Computed values

HSE06 on r2SCAN geometries run on Ga-Zn-O in the amorphous phase (Ga:Zn at. ratio 1:2), O atom (neighbours Zn at 1.92 Å (which has 4 O), Zn at 1.97 Å (3 O), Zn at 1.99 Å (4 O), Zn at 2.01 Å (4 O); 3.24 Å from the defect) at an O vacancy holding one H (charge 0; as H on metal; the missing O was bonded to 1 Ga and 3 Zn; nearest metals Ga at 1.7 Å, Zn at 2.0 Å, Zn at 2.8 Å, Zn at 3.1 Å and Ga at 3.5 Å) (remark: not checked against measurements; a learned potential made the glass; the structure isn't a minimum in HSE06; it may ionize in a larger cell; this form is never the stable one in HSE06) finished: oxygen-17 isotropic hyperfine coupling (HFC) = -75.2 MHz, ¹⁷O hyperfine coupling A_xx (smallest-magnitude principal value) = -69.8 MHz, ¹⁷O HFC tensor principal value of intermediate magnitude = -70.5 MHz, largest-magnitude ¹⁷O A-tensor principal component = -85.2 MHz